{"compound": "(101) surface of α-cristobalite SiO2 with a single-silanol density of 4.9 nm⁻²", "system": "etch step (*O)3SiF + H2O(g) + H2O(g) → (*O)2SiF(OH) + *OH + H2O(g) (H2O breaking the Si-O back bond, with a second H2O as the proton's relay), A_cell = 1.63 nm²", "method": "r2SCAN+rVV10", "length of the new silicon–oxygen bond in the reaction product [Å]": 1.62, "length of the new oxygen–hydrogen bond in the reaction product [Å]": 0.96}